Q: What does DFT (PBE) give for Hf2WMoN4 [C2/m] (at 3 GPa)?
A: The electronic density of states near the Fermi level (within about 0.2 eV) is 0.247 states/eV per atom.

Q: What does B3PW91 give for gallium(III) antimonide (GaSb) (lattice parameters set to InSb values)?
A: The calculated bandgap energy is 0.0 eV.
Measurements on unstrained GaSb (zincblende, F-43m) find a band gap of 0.67 eV (300 K).

Task: estimate the DFT (PBE) result for ordered Mg$_{0.5}$Cd$_{0.5}$S$_{0.5}$Te$_{0.5}$ [P3m1, no. 156] (under biaxial strain of +3% in the (0001) plane).
Answer: strain component in the direction normal to (0001) -2.425 %

Q: What does DFT (PBEsol) give for ordered Sn$_{0.125}$Si$_{0.875}$C [Pm, no. 6] (+4.5% [010]/[001] shear strain)?
A: The hole conductivity effective mass (directional harmonic mean) is 0.652 mₑ.